Calculated properties

| Crystal | Space group | Case | Theory | Remark | Result |
|---|---|---|---|---|---|
| cubic OsAl | Pm-3m | N bound to the Al vacancy, 2 Al and 3 Os around N, one Os hop giving V_Os + Os_Al, vacancy E_f included, relative to N in N₂(g) and removed Al in its elemental phase | r2SCAN meta-GGA | not checked against measurements | solution energy (without zero-point energy) 3.44 eV; solution energy (with zero-point energy) 3.48 eV |
| tellurium impurity at the CSL Σ5 (310)[001] symmetric tilt boundary in fcc copper | - | solute concentration at the boundary of 1 atom/0.81 nm² | r2SCAN meta-GGA | not checked against measurements | free-surface segregation energy from a substitutional site in bulk Cu (negative if bound) (solute at its most stable site on either fracture surface) -3.45 eV |
| Cu₂O(100) model of the Cu native oxide, with 5.6 bridging OH sites per nm² | - | reaction Ru(tmm)(CO)3 → Ru(tmm)(CO)2* + CO (Ru(tmm)(CO)3 = tricarbonyl(trimethylenemethane)ruthenium) at a full inhibitor layer of acetylacetone (enol) (bound by Hacac + OH* → C5H7O2* + H2O; 2.8 per nm²), less one molecule per cell,, 1.43 nm² supercell | r2SCAN+rVV10 | not checked against measurements | reaction energy (from the separated reactants to the adsorbed products) 0.42 eV; reaction energy (from the separated reactants to the separated products) 0.71 eV |
| CH₃CH(CH₃)OH(ads) on F-precovered Ir(111) with an F areal density of 11.6 × 10^14 cm⁻² | - | surface cell area 1.03 nm² | optB88-vdW//rev-vdW-DF2 | the same calculation in rev-vdW-DF2 missed its lab check on clean surfaces | adsorption energy (negative if bound) -2.41 eV; change in adsorption energy from the clean surface (positive if weaker) -1.50 eV |
| an isolated pair of neutral H and Zr atoms | - | lowest electronic state found, head-on collision, by centre-of-mass energy | scalar-relativistic MP2 | not checked against measurements | distance of closest approach (at 1 eV) 1.253 Å; distance of closest approach (at 3 eV) 1.154 Å; distance of closest approach (at 10 eV) 0.965 Å; distance of closest approach (at 30 eV) 0.749 Å; distance of closest approach (at 100 eV) 0.520 Å; distance of closest approach (at 300 eV) 0.3303 Å |
| polar orthorhombic (Pca21) HfO2 with Y on 6.25% of the cation sites and Ta on 6.25% of the cation sites | - | (001) film at +2% biaxial strain, one quasi-random Hf28Y2Ta2O64 cell | r2SCAN+rVV10 | not checked against measurements | lattice constant a 5.343 Å; lattice constant b 5.131 Å; lattice constant c 5.000 Å |
| hydroxylated (-111) surface of monoclinic ZrO₂ with 4.5 bridging OH groups per nm² | - | surface O atom (bonded to Zr, and to Hf of the adsorbate; accepting an H bond from O; 0.4 Å above the adsorbate-free surface's top heavy atom) beside the adsorbed product of the step O-H* + Hf(NMe2)4 → O-Hf(NMe2)3* + HNMe2, adsorbed at a surface density of 0.75 × 10¹⁴ per cm² | r2SCAN on r2SCAN+rVV10 geometries | the product may have lower forms | Bader charge of O (ground state) -1.24 e; Bader charge of O (with the core hole, counting its charge) -0.75 e |
| monoclinic HfO2 | P21/c | F on O's site next to interstitial H, on the O site with 4 Hf neighbours at a mean 2.20 Å, net spin 1 μB at charge -1 and 0 μB at charge -2, in a metastable form at charge -1 | HSE06 hybrid DFT | it has rearranged away from the named sites; one charge is never the lowest (negative U); such barriers missed their lab check, and real ones can be far lower | classical capture barrier from the configuration-coordinate curves (electron capture at charge -1) 0.05 eV; Marcus capture barrier (electron capture at charge -1) 0.05 eV |
| clean W(110) surface | - | tetrakis(tert-butoxo)hafnium adsorbed on a full inhibitor layer of acetic acid (bound by AcOH → C2H3O2* + ½ H2; 7.4 per nm²), less one molecule per cell,, 1.48 nm² supercell | transition-state theory on optB88-vdW//r2SCAN+rVV10 | not checked against measurements; with estimated vibrations | log10 of the rate constant of molecular desorption in s⁻¹ (150 °C) 11.5 |
| bare CoSi2(111), ending in a Si-Co-Si trilayer | - | surface Si atom (bonded to H, 3 Co and 2 Si; level with the adsorbate-free surface's top heavy atom) beside reacted H2 (split into 2 × H (on Co and Si)), coverage 0.91 per nm² | RPBE ΔSCF on r2SCAN+rVV10 geometries | its lab check passed, but had no case like this; other products may be lower | core-level Si 2p3/2 binding energy (from the Fermi level, calibrated to one measured line) 99.01 eV; core-level Si 2p3/2 binding-energy shift (relative to the substrate's own line) -0.49 eV |
| diamond cubic Si | Fd-3m | Pt on Si's site next to interstitial O, charge +1, spin 1/2, about Cs symmetry, nucleus: Si with 3 Si at 2.36 to 2.39 Å and 1 Pt at 2.37 Å, 2.37 Å from the atom with the most spin, mean of 2 alike | HSE06 hybrid DFT | probably depends on the cell's size | net spin on the atom (in its Voronoi cell) 0.079 electrons; net s spin on the atom (in its PAW sphere) 0.002 electrons; net p spin on the atom (in its PAW sphere) 0.025 electrons; net d spin on the atom (in its PAW sphere) 0.004 electrons |
| α-cristobalite SiO2(101) with 4.9 single silanols per nm² | - | surface O atom (bonded to 2 Si, and to Hf of the adsorbate; 1.3 Å below the adsorbate-free surface's top heavy atom) beside intact adsorbed HfCl4, coverage 0.61 per nm² | r2SCAN ΔSCF on r2SCAN+rVV10 geometries | its lab check passed, but had no case like this | core-level O 1s binding energy (from the vacuum level of the adsorbate-free surface, calibrated to one measured line) 538.97 eV; core-level O 1s binding-energy shift (relative to the substrate's own line) 1.00 eV; initial-state part of the O 1s shift (relative to the substrate's own line) 1.27 eV; final-state (screening) part of the O 1s shift (relative to the substrate's own line) -0.27 eV |
| β-Si3N4 | P63/m | vacancy of Si, in its lowest form at each charge | HSE06 hybrid DFT | the supercell may bias an open shell's anisotropy; not checked against measurements | lowest principal value of the elastic dipole (positive if it expands the crystal) (charge 0) -10.4 eV; middle principal value of the elastic dipole (positive if it expands the crystal) (charge 0) 1.1 eV; highest principal value of the elastic dipole (positive if it expands the crystal) (charge 0) 2.4 eV |
| underdense amorphous InGaZnO₄ of density 5.53 g/cm³ | - | Zn atom (bonded to 4 O; 2.48 Å from the defect) at interstitial H (charge +1; as a hydroxyl; nearest metals Zn at 2.4 Å, Zn at 2.5 Å, Zn at 2.7 Å, In at 3.1 Å and Ga at 3.4 Å) | HSE06 on r2SCAN geometries | such values missed their lab check; a learned potential made the glass; includes a lasting rearrangement of the glass | quadrupole coupling C_Q of ⁶⁷Zn 17.7 MHz |
| otherwise H-terminated 4H-SiC(0001) with bilayer steps | - | reaction BH2* → BH* + H* (decomposition of an adsorbed fragment; the group's H moves to a surface C atom that is two bonds from its site) at two neighbouring atoms of a step's edge (C-BH2 and bare C), 2.62 nm² surface cell | r2SCAN+rVV10 | - | zero-point correction to the activation barrier -0.11 eV |
| TaI₅* + AlH₃* → AlH₃I* + TaI₄* on Al₃Ta(110) (Al termination) | - | - | harmonic transition-state theory on r2SCAN+rVV10//rev-vdW-DF2 | the same calculation in rev-vdW-DF2 missed its lab check on barriers; further bonds break past the saddle | log10 of the forward rate constant in s⁻¹ (200 °C, per site at unit coverages) 7.1; log10 of the forward rate constant in s⁻¹ (300 °C, per site at unit coverages) 8.0; log10 of the forward rate constant in s⁻¹ (400 °C, per site at unit coverages) 8.6; log10 of the backward rate constant in s⁻¹ (300 °C, per site at unit coverages) -2.3 |
| amorphous form of In₂O₃ | - | O atom (neighbours In at 2.04 Å (which has 4 O), In at 2.09 Å (5 O), In at 2.14 Å (4 O)), melt-quench model no. 3, without defects, 1 eV smearing, energy calibration from the experimental ZnO peak position | LAK with a full core hole on r2SCAN geometries | such values missed their lab check; a learned potential made the glass | onset of the O K-edge absorption (where the cross-section reaches 0.25 Mb) 531.06 eV; centroid of the O K-edge absorption (over 528 to 548 eV) 537.89 eV; peak energy of the O K-edge absorption (1st of 3 peaks) 532.5 eV; peak energy of the O K-edge absorption (2nd of 3 peaks) 536.3 eV; peak energy of the O K-edge absorption (3rd of 3 peaks) 544.8 eV |
| amorphous Ga2O3 | - | O atom (neighbours Ga at 1.84 Å (which has 4 O), Ga at 1.87 Å (4 O), Ga at 2.08 Å (5 O); 3.33 Å from the defect) at an O vacancy (charge +2; the missing O was bonded to 3 Ga; nearest metals Ga at 2.2 Å, Ga at 2.3 Å, Ga at 2.7 Å, Ga at 3.3 Å and Ga at 3.8 Å), 1 eV broadening, energy scale calibrated to ZnO's measured peak | LAK with a full core hole on r2SCAN geometries | not checked against measurements; a learned potential made the glass | peak cross-section of the O K-edge absorption (1st of 2 peaks) 1.27 Mb; peak cross-section of the O K-edge absorption (2nd of 2 peaks) 0.68 Mb |
| formation of adsorbed 1,3-cyclohexadiene and H* from cyclo[CH₂CH₂CH₂CHCHCH]* on Mo(111) | - | chd: 1,3-cyclohexadiene | RPBE//rev-vdW-DF2 | not checked against measurements | reaction energy (each species adsorbed separately) -0.22 eV |
| gaseous PH2Cl | - | name: chlorophosphine | ωB97M-V//ωB97X-D3(BJ) | - | vertical ionization energy 10.24 eV |
| non-crystalline In–Ga–Zn oxide with [In]:[Ga]:[Zn] = 2:1:1 | - | In atom (bonded to 5 O at 2.08 to 2.28 Å), quenched, defect-free, sample ID 1 | LAK on r2SCAN geometries | such values missed their lab check, which had only other elements; a learned potential made the glass; the sign means little, as η is near 1 | quadrupole coupling C_Q of ¹¹⁵In 139 MHz |
| the reaction SiHN(CH3)2* → SiN(CH3)2* + H* on Si-terminated PtSi(011) (axes b < a < c) | - | - | harmonic transition-state theory on RPBE//rev-vdW-DF2 | - | log10 of the forward rate constant in s⁻¹ (200 °C) 7.5; log10 of the forward rate constant in s⁻¹ (300 °C) 8.5; log10 of the forward rate constant in s⁻¹ (400 °C) 9.2; log10 of the backward rate constant in s⁻¹ (300 °C, per site at unit coverages) 6.5 |
| porous OSG (SiCOH) with CH3/Si = 2/3 (Si₂₇C₁₈O₄₅H₅₄ cell) | - | one triplet O2 molecule, lowest-energy site in one cell, centered 2.89 Å from the nearest atom of the pristine glass, shortest contact O–H 2.77 Å | r2SCAN on r2SCAN+rVV10 geometries | not checked against measurements; the glass is a bond-switching model; the search can miss sites where the gas takes an electron or reacts | solution energy (from the free gas, negative if bound) -0.07 eV |
| reaction Ti(CH3)Cl3* + Al* → Ti(CH3)Cl2* + AlCl* on Al-terminated γ-TiAl(110) | - | - | harmonic transition-state theory on optB88-vdW//rev-vdW-DF2 | the same calculation in rev-vdW-DF2 missed its lab check on barriers | log10 of the forward rate constant in s⁻¹ (200 °C, per site at unit coverages) 10.1; log10 of the forward rate constant in s⁻¹ (300 °C, per site at unit coverages) 10.5; log10 of the forward rate constant in s⁻¹ (400 °C, per site at unit coverages) 10.9; log10 of the backward rate constant in s⁻¹ (300 °C, per site at unit coverages) 6.5 |
| tetragonal Al₄Ca | I4/mmm | random substitution of aluminum by calcium, 6.0 defects per 100 lattice sites, i.e. 8% of the Al sublattice | DFT (PBEsol) | the lattice partly rebuilt itself on relaxing | root-mean-square displacement of the atoms from their lattice sites 0.58 Å; largest principal strain against the perfect crystal at equal volume (in any cell, uncertain by up to 2 points) 2.9 % |
| non-crystalline In–Ga–Zn oxide with [In]:[Ga]:[Zn] = 1:2:1 | - | Ga atom (bonded to 5 O at 1.89 to 2.02 Å), quenched, defect-free, sample ID 1 | HSE06 on r2SCAN geometries | such values missed their lab check; a learned potential made the glass | quadrupole coupling C_Q of ⁷¹Ga 15.2 MHz |
| near-interfacial V_O in an amorphous SiO₂/InGaZnO₄ bilayer, both layers amorphous | - | 3.3 Å from interface 1 in a-InGaZnO₄, coordinated by 1 Ga, 1 In and 2 Zn | HISS | one site in one model; the glass itself may hold the carrier; includes a wider rearrangement of the stack; not converged with the cell's size; a lower structure may be missing; the same calculation in HSE06 missed its lab check | transition level above valence band of amorphous InGaZnO4 (+2/0) 3.47 eV |
| wurtzite gallium nitride | P6₃mc | As substitutional on N paired with a Ga vacancy defect, charge -2, spin 1/2, about Cs symmetry, nucleus: As with 3 Ga at 2.36 to 2.37 Å, part of the defect and with the most spin | PBEsol on HSE06 geometries | the isotropic part lacks core polarization; in a test radical the isotropic part was over 25% off the all-electron value | isotropic ⁷⁵As hyperfine coupling a 1707 MHz; axial ⁷⁵As hyperfine coupling b (A∥ = a + 2b) 85.4 MHz |
| neutral Fe atom interacting with a neutral Re atom in vacuum | - | lowest state found, head-on (180° c.m. scattering), c.m. energies | scalar-relativistic r2SCAN | not checked against measurements; lacks spin-orbit coupling, which matters here | distance of closest approach (at 1 eV) 1.663 Å; distance of closest approach (at 3 eV) 1.567 Å; distance of closest approach (at 10 eV) 1.425 Å; distance of closest approach (at 30 eV) 1.257 Å; distance of closest approach (at 100 eV) 1.046 Å |
| a shorted capacitor of wurtzite Al0.67Sc0.33N (0001) between Ti-ended TiN(111) electrodes | - | 8 cation planes thick, ordered alloy with zigzag chains of the rarer cation, rock-salt TiN strained to fit the film, abrupt single-domain model | LDA on r2SCAN+rVV10 geometries | the same calculation in r2SCAN+rVV10 missed its lab check; the electrode is strained by up to 5.6%; includes any change in the interface's bonding | change in the electron barrier on polarization switching (pointing away from the electrode minus toward it) -0.92 eV |
| triclinic HfZrO₄ (HZO) | P-1 | Mg substitutional on Zr, chemically ordered alloy, elemental reservoirs (Δμi = 0 for all species) | rev-vdW-DF2 with HSE06 band edges | not checked against measurements | formation energy with Fermi level in mid gap 4.12 eV; most stable charge with Fermi level in mid gap -2 e |
| non-crystalline In–Ga–Zn oxide with [In]:[Ga]:[Zn] = 1:3:2 | - | O atom (neighbours Zn at 1.88 Å (which has 4 O), Zn at 1.95 Å (4 O), In at 2.12 Å (5 O)), melt-quench model no. 2, without defects, 1 eV smearing, energy calibration from the experimental ZnO peak position | r2SCAN with half a core hole | such values missed their lab check; a learned potential made the glass | onset of the O K-edge absorption (where the cross-section reaches 0.25 Mb) 530.88 eV; centroid of the O K-edge absorption (over 528 to 548 eV) 538.76 eV; peak energy of the O K-edge absorption (1st of 5 peaks) 533.1 eV; peak energy of the O K-edge absorption (2nd of 5 peaks) 534.8 eV; peak energy of the O K-edge absorption (3rd of 5 peaks) 538.1 eV; peak energy of the O K-edge absorption (4th of 5 peaks) 540.5 eV |